Calculated properties

DFT-PBEsol gives Pb$_2$SnS$_2$Se (#139) ((001) in-plane biaxial strain of -0.75%) a unit-cell edge length a of 4.147 angstrom, a lattice parameter c of 17.77 angstrom, a volumetric mass density of 7.347 g/cc, a mean nearest-neighbour distance of 2.909 angstrom, a smallest first-neighbour distance of sulfur of 2.883 angstrom and a first-shell S bond distance (max.) of 2.978 angstrom.